Compound & Symmetry & System & Functional & Remark & Result & measured \\
\hline
4H-CSi & P6$_3$mc & P63mc before relaxation & PBE0+D3(BJ)-ATM & - & calculated minimum direct band gap 5.131 eV & CSi (3C, F-43m): smallest direct gap 6.0 eV (298 K) \\
PdPtSi$_4$Ti$_2$ & Pm & -2.4% isotropic strain within the (100) plane & GGA-PBE & - & N(E) within ~0.2 eV of E$_F$ 0.466 states/eV per atom; E$_{strain}$ 8.692 meV/atom; mean in-plane normal stress in the tension-positive convention -3.007 GPa & - \\
LuO$_4$Ta & P$\bar{4}$m2 & - & r²SCAN & doubtful: it includes the strain energy of another functional's geometry & E$_{form}$ -3.45 eV per atom & - \\
Cr$_2$I$_2$OS & Pmm2 & - & DFT-LDA & - & highest spin moment of any atom 2.619 μB & - \\
HfO$_8$Ti$_2$Zr & Pmm2 & [001]–[010] shear strain: +4.5% & HSE & - & calculated band gap 3.60 eV & - \\
LuO$_6$Sc$_2$Y & P4/mmm & - & r²SCAN & doubtful & directionally averaged hole effective mass (harmonic mean) 0.893 m0 & - \\
ordered MgS$_{0.5}$Se$_{0.5}$ & P$\bar{4}$m2 & +2% isotropic strain within the (001) plane & r2SCAN+rVV10 & - & E$_{strain}$ 2.737 meV/atom; mean in-plane normal stress in the tension-positive convention 0.882 GPa & - \\
CdS & P6$_3$mc & - & PET-OMat-S (machine-learned potential) & - & single-crystal elastic constant C44 15.76 GPa; Poisson's ratio from the Hill-averaged bulk and shear moduli 0.349; longitudinal wave speed c$_L$ in a polycrystal 4.111 km/s; polycrystalline transverse sound velocity 1.982 km/s; Debye temperature derived from elastic moduli 223.4 K & CdS (hexagonal, P63mc): Poisson's ratio 0.38 (polycrystal, 293 K), Debye temperature 215 K; CdS (hexagonal, point group 6mm, P63mc): longitudinal speed of sound 4500 m/s (single crystal, extensional mode), transverse speed of sound 1800 m/s, or 1.8 km/s (single crystal, shear mode) \\
BiNaO$_6$Ru$_2$ & Cmm2 & - & WC & - & N(E) within ~0.2 eV of E$_F$ 0.531 states/eV per atom & - \\
Al$_2$O$_6$SnSr & R32 & - & MS2 & - & calculated minimum direct band gap 0.951 eV & - \\
AsBiFeS & P4/nmm & - & DFT-LDA & - & N(E) within ~0.2 eV of E$_F$ 0.692 states/eV per atom; degree of spin polarisation around E$_F$ -54.38 %; highest spin moment of any atom 1.753 μB & - \\
ZnAl2 & P-3m1 & - & GGA-PBEsol & doubtful: the k-mesh, or the interpolation on it, may be too coarse & min. optical phonon freq. at Γ (imag. as negative) 92.70 1/cm & - \\